Simulation summary

With r2SCAN meta-GGA, we obtain for KHSO₃ (P-1) (in the KHSeO₃ lattice) a conduction-band effective mass of 1.46 m_0.